Computed values

Within r²SCAN on r²SCAN+rVV10 geometries, a surface W atom (bonded to 10 W, and to As of the adsorbate; 0.1 Å above the adsorbate-free surface's top heavy atom) beside intact adsorbed AsH3 on bare W(110) (coverage 0.88 per nm²) (remark: at best metastable, as a reacted form is lower) is found to have a Bader charge of W (ground state) of 0.06 e and a Bader charge of W (with the core hole, counting its charge) of -0.56 e.

A W atom (bonded to 1 O at 2.05 Å and 10 W at 2.70 to 3.21 Å; bonded to the added O; 4.4 Å into the electrode from the electrode's other outer plane) at interstitial O (3.6 Å into the electrode from the electrode's outer plane) in a stack of amorphous SiO2 capacitor with W(110) electrodes and 1.8 excess O atoms per nm² was studied in r2SCAN meta-GGA (remark: one small model of the interface; the stack has a lower, rebuilt form), where its Bader charge of W (ground state) equals 0.27 e.